Calculated properties

## (100) LiF, reaction Li* + F* + Sn(acac)2(g) → Li vacancy + Li(acac)(g) + SnF(acac)(g) at a top Li atom (originally bonded to 5 F), surface area of 1.18 nm² per cell
HSE06-D3(BJ)//r2SCAN+rVV10 results
remark: r2SCAN+rVV10 missed its lab check on which materials etch
overall ΔE per removed atom: 3.23 eV

## HfO2 film on the GaAs(110) substrate, Ga atom (bonded to 4 As at 2.47 to 2.49 Å; 2.8 Å into the GaAs from the interface) in a stack
HSE06 ΔSCF results
remark: atoms' shifts narrowly missed their lab check; one small model of the interface
Ga 2p BE shift (reference: mean peak position inside the GaAs): -0.01 eV

## bixbyite In2O3 (space group Ia-3), Al on In's site, on the 8a site with 6 O neighbours at a mean 2.18 Å
DD-RSH-CAM results
remark: the carriers may be the host's own; a charge may not be stable; a further charge may be stable
highest stable charge state: 2 e

## [Ga(H2O)6]³⁺ + C2H3O2⁻ ⇌ [Ga(C2H3O2)(H2O)5]²⁺ + H2O in water, ligand, in any protonation state: acetate
PBE0-D3(BJ)/SMD//B3LYP-D4 with 12 explicit outer waters results
remark: the same calculation in ωB97M-V/SMD missed its lab check; the method's mean absolute error on like measurements is 2.2 log units; a structure keeps a stray imaginary mode
base-10 logarithm of the binding constant K at 25 °C: 5.3

## silicon dangling bond backed by two Si and one Ge near the interface of HfO2/SiO2 on Si0.5Ge0.5(001) biaxially strained to Si, depth 0.6 Å in Si0.5Ge0.5 from interface 1, upper Si0.5Ge0.5(001)/SiO2 interface
HSE06 hybrid DFT results
remark: one site in one model; one charge is only metastable; this method failed its lab check on Si and SiC; includes rebonding
Franck–Condon (vertical) charge transition level, +1 → 0, above the Si0.5Ge0.5 valence band edge: 0.27 eV
lattice relaxation energy following the vertical +1 → 0 transition: 0.48 eV
ΔQ = (Σ mi ΔR_i²)^½ between charge states +1 and 0: 5.3 amu^½ Å

## Hdmpd adsorbed on Ru(0001), Hdmpd: 2,4-dimethyl-1,3-pentadiene
rev-vdW-DF2 results
remark: this method missed its lab check
adsorption energy, with more negative values meaning stronger binding: -2.53 eV
formation energy (reference species: CH4(g), H2(g)): 3.88 eV

## Q³ α-cristobalite SiO2(101) surface (4.9 SiOH nm⁻²), gain peak (mostly the O-H stretch of hydrogen-bonded OH bonded to Si; the lower in wavenumber of 2 such) in the infrared difference spectrum (after less before, reacting groups only, field normal to the surface, 20 cm-1 line width) of the step Hf-O-H* + SiCl4 → Hf-O-SiCl3* + HCl (earlier: HfCl4 binds at O-H and loses Cl as HCl, then H2O replaces the grafted group's Cl with OH, releasing HCl (three times)), in-plane cell area of 1.6 nm²
r2SCAN+rVV10 results
remark: not checked against measurements; the product may have lower forms
integrated absorption intensity A gained per cell, as for one IR line of equal height: 99 km/mol

## H-transfer step from adsorbed CH2CHC to the Ir(111) surface, CH2CHC* → CHCHC* + H*
optB88-vdW//rev-vdW-DF2 results
remark: the same calculation in rev-vdW-DF2 missed its lab check
forward barrier Ea,fwd, referenced to the adsorbed reactant: 0.81 eV

## cubic Rh (space group Fm-3m), Hf_Rh at the unstable stacking fault along the 1/6[11-2] slip path on (111)
r2SCAN meta-GGA results
remark: not checked against measurements
segregation energy at the site closest to the fault plane (negative = bound): -0.105 eV
segregation energy at the lowest-energy site near the fault (negative = bound): -0.149 eV
change in fault energy per 1% of sites, estimated for a dilute random solid solution: -11.7 mJ/m²

## atomic F adsorbed on Al-terminated θ-CuAl2(001) precovered with 10.9 F per nm², 1.46 nm² cell
r2SCAN+rVV10//rev-vdW-DF2 results
remark: the same calculation in rev-vdW-DF2 missed its lab check on clean surfaces; the surface itself rearranges; the layer has a lower arrangement that the search missed; the search may have missed a lower arrangement of the layer; may include a further rebuilding of the surface
adsorption energy, with more negative values meaning stronger binding: -7.03 eV
ΔE_ads relative to the clean surface (positive = weaker adsorption): -1.58 eV

## amorphous InGaZnO4 with 6.9 OH per nm², surface O atom (bonded to 2 H and In; donating an H bond to Cl, donating an H bond to O; 0.2 Å above the adsorbate-free surface's top heavy atom) beside intact adsorbed BCl3, coverage 0.86 per nm²
r2SCAN+rVV10 results
remark: one small patch, and a learned potential made the glass; the surface is metastable, as it has a lower form; a bond of the surface opens
d_min(O–H): 0.98 Å
O-H bond length (max): 1.00 Å
d_O-In: 2.22 Å
donated H-bond length (H···Cl): 2.30 Å
donated H-bond length (H···O): 1.72 Å

## C2H4 adsorbed on Si(111) with monolayer CH3 termination of the top Si atoms, coverage 0.87 per nm², reacted: C3H7 (with CH3 from the surface, on Si)
RPBE-D3//r2SCAN+rVV10 results
remark: not checked against measurements; other products may be lower
reactive chemisorption energy, gas-phase reference (negative = exothermic): -0.75 eV

## oxygen vacancy with 2 incorporated hydrogen atoms near the interface of amorphous Al2O3 on amorphous SiO2, depth in a-Al2O3 = 0.6 Å, relative to interface 1
r2SCAN meta-GGA results
remark: one site in one model; shallow levels aren't counted; the passivant doesn't stay bonded at the defect; includes a wider rearrangement of the stack; its depth differs with its charge
lowest-formation-energy charge state with the Fermi level at the valence band edge of amorphous Al2O3: 4 e
charge state of lowest formation energy at the conduction band minimum of amorphous Al2O3: 0.00 e

## cubic Al (space group Fm-3m), Mn_Al + H_i defect complex, 108-site cell, d_pair = 1.70 Å, 4 host neighbors in common, CN(H–Al) = 5
r2SCAN meta-GGA results
remark: not checked against measurements; the functionals find different magnetic states; may not be converged with the k-mesh
E_bind (> 0 attractive, < 0 repulsive): 0.087 eV

## protolysis reaction WF6(g) + (CH3)3CNH2(g) → W((CH3)3CNH)F5(g) + HF(g)
r2SCAN-D4//ωB97X-D3(BJ) results
remark: the same calculation in ωB97M-V missed its lab check on transition metals' reaction enthalpies
enthalpy change of the reaction at 298 K: 40.6 kJ/mol

## surface reaction CNH_ads → CN_ads + H_ads on tetragonal MoSi2(110) terminated by both Mo and Si atoms
r2SCAN+rVV10//rev-vdW-DF2 results
remark: the same calculation in rev-vdW-DF2 missed its lab check
forward barrier Ea,fwd, referenced to the adsorbed reactant: 1.26 eV

## bare Mo(110), reaction Mo(NMe2)4 → C8H23MoN4* + H* (by C-H scission; Mo(NMe2)4 = tetrakis(dimethylamido)molybdenum) at a full inhibitor layer of bis(dimethylamino)dimethylsilane (bound by SiMe2(NMe2)2 → SiC6H17N2* + ½ H2; 2.0 per nm²), 1.54 nm² cell
optB88-vdW//r2SCAN+rVV10 results
remark: not checked against measurements; its electronic state is in doubt; the inhibitors move aside, over an unknown barrier
transition-state energy relative to the adsorbed state: 1.61 eV

## bare β-Ga2O3(010), surface Ga atom (bonded to 3 O, and to O of the adsorbate; 0.1 Å below the adsorbate-free surface's top heavy atom; Ga-O 1.76 to 1.87 Å, Ga-adsorbate O 1.92 Å) beside reacted acetic acid (split into C2H3O2 (on Ga) and H (on O)), coverage 0.73 per nm²
r2SCAN ΔSCF on r2SCAN+rVV10 geometries results
remark: its lab check passed, but had no case like this; the surface is metastable, as it has a lower form; other products may be lower
gallium 2p3/2 core-electron binding energy shift (ΔCEBE) from the same level in the substrate: -0.11 eV
Ga 2p3/2 CLS in the initial-state approximation, relative to the substrate peak: -0.21 eV
Ga 2p3/2 final-state shift vs. the substrate line: 0.10 eV

## H-covered AlN(000-1), reaction InCH3(g) → InCH3* (adsorption of a growth species), H on three top atoms in four, 1.00 nm² cell
rev-vdW-DF2//r2SCAN+rVV10 results
remark: not checked against measurements
adsorption energy (negative if bound): -1.08 eV

## anatase TiO2, phosphorus at an interstitial site
r2SCAN meta-GGA results
net atomic charge of P from Bader analysis, defect charge state +5: 3.86 e

## BPSG (Si28B6P4O75 model, Si:B:P = 14:3:2), reaction Si-O + H2 → Si-H + H-O of one molecule with one Si-O bond, host alone without the guest molecule, one representative 1.62 Å bond in a 136° Si–O–Si linkage, with 4 O ligands on the Si to be attacked and 2 Si on the leaving O
r2SCAN+rVV10 results
remark: the glass is a bond-switching model
partial charge of the attacked silicon from Bader analysis: 3.26 e
leaving O Bader charge: -1.63 e

## neutral Ti atom interacting with a neutral Pt atom in vacuum, lowest electronic state found, unrestricted calculation
scalar-relativistic r2SCAN results
S² expectation value at an internuclear distance of 0.3 Å: 6.01
S² expectation value at an internuclear distance of 0.35 Å: 0.00
S² expectation value at an internuclear distance of 0.4 Å: 0.00
S² expectation value at an internuclear distance of 0.45 Å: 0.00
S² expectation value at an internuclear distance of 0.5 Å: 6.01
S² expectation value at an internuclear distance of 0.6 Å: 6.01

## wurtzite BeO (space group P63mc), vacancy of Be next to interstitial H, charge -1
r2SCAN meta-GGA results
remark: such values missed their lab check, which had only other elements
Be 1s binding-energy shift from the defect-free crystal in the initial-state approximation (average of 3 atoms 2.4 Å from the defect center): -0.29 eV
initial-state Be 1s BE shift vs. pristine bulk (one atom, 2.6 Å from defect center): -0.91 eV
Be 1s binding-energy shift from the defect-free crystal in the initial-state approximation (average of 3 atoms 2.7 Å from the defect center): -0.97 eV
Be 1s binding-energy shift from the defect-free crystal in the initial-state approximation (average of 2 atoms 2.8 Å from the defect center): -0.98 eV
Be 1s binding-energy shift from the defect-free crystal in the initial-state approximation (average of 2 atoms 2.9 Å from the defect center): -1.00 eV

## regular gallium-oxygen bond near the interface of amorphous HfO2 on amorphous InGa3Zn2O8, 2.2 Å into the amorphous InGa3Zn2O8 from interface 1, total charge 0, reaction: Ga-O + HF → Ga-F + H-O
HSE06 hybrid DFT results
remark: one path at one site in one model; the bonds that change differ from those named; an end point may not be fully relaxed; more than one step, with one saddle converged; the path dips below its end; the products have a lower arrangement; not checked against measurements
backward barrier: 0.58 eV

## Cl⁺ fragment ion production via e⁻ + SiCl(OH)3 → Si(OH)3 + Cl⁺ + 2e⁻ in the gas phase
r2SCAN-D4//ωB97X-D3(BJ) results
remark: not checked against measurements
thermochemical onset at 0 K: 17.98 eV

## the aqueous cleavage of the Si-O bond of Si(OSiH3)F2-OSiH3 (a cluster model of SiO2) by HF with H3O⁺, 3 further explicit waters, etchant at 1 mol/L, its parts already together, associative path
PBE0-D3(BJ)/SMD//B3LYP-D4 results
remark: this method missed its lab check; the change with temperature is unreliable
log10 of the reaction rate per bond in 1/s from the Eyring equation at 80 °C with the preassociated etchant complex at 1 M: 3.0

## F diffusing outward at the Si-terminated (111) surface of TiSi2 in the C54 structure, axes a < b < c, 1.5 F atoms/nm², from its most stable site up to 2.15 Å deep to that on the surface
r2SCAN+rVV10 + harmonic transition-state theory on rescaled rev-vdW-DF2 geometries and vibrations results
remark: not checked against measurements; the clean surface is partly reconstructed; almost no barrier, so only a formal rate
decimal logarithm of the rate constant k in reciprocal seconds at 200 °C: 12.1
decimal logarithm of the rate constant k in reciprocal seconds at 300 °C: 12.2
decimal logarithm of the rate constant k in reciprocal seconds at 400 °C: 12.3

## a-SiC:H (42 at.% H, Si40C44H60), reaction Si-C + H2 → Si-H + H-C of one molecule with one Si-C bond, one representative reaction site, r(Si–C) = 1.88 Å, first shell of attacked Si: 1 H + 3 C, of leaving C: 2 H + 2 Si, at 108°, 111° and 112° from the C–Si bond
PBE0-D3(BJ) on r2SCAN+rVV10 geometries results
remark: barely checked against measurements; the glass is a bond-switching model; other bonds change too; probably about 0.2 eV too low, to judge by coupled cluster on molecules
barrier height ΔE‡ relative to the infinitely separated molecule and glass: 2.77 eV
activation barrier ΔE‡ referenced to the molecule's most stable precursor state at the bond: 2.64 eV

## gas-phase dissociative ionization e⁻ + Zn(OMe) → Zn⁺ + OCH3 + 2 e⁻
CCSD(T)//ωB97X-D3(BJ) results
remark: not checked against measurements
thermochemical onset at 0 K: 10.63 eV

## Σ15 (5-12)[11-2] symmetric tilt grain boundary in rock-salt MgO
r2SCAN meta-GGA results
remark: not checked against measurements
interfacial work of separation: 1.76 J m⁻²

## amorphous In-Ga-Zn oxide (In:Ga:Zn = 1:1:4), O atom (bonded to 1 In, 1 Ga and 2 Zn at 1.87 to 2.41 Å), defect-free, quenched sample 2
HSE06 on r2SCAN geometries results
remark: such values missed their lab check; a learned potential made the glass
¹⁷O quadrupolar coupling constant C_Q: 4.04 MHz

## HfSi2 (space group Cmcm), jump of one host Si atom into a neighboring Si vacancy, 3.4 Å jump with fractional vector 0, -0.2, -0.5, from the 4c Si site whose nearest neighbor is Si at 2.58 Å to the 4c Si site whose nearest neighbor is Si at 2.39 Å
LAK + a wind-force scattering model results
remark: the same calculation in r2SCAN missed its lab check; its sign is often wrong in transition metals
wind effective charge–resistivity product K for current along the hop direction (negative if the atom is pushed with the electrons): -58 μΩ·cm